Simulation summary

With r2SCAN+SOC, we obtain for Bi1 C4 Y8 (space group C2/m, no. 12) a mean density of states in a window of roughly ±0.4 eV centred on E_F of 0.682 states/eV per atom.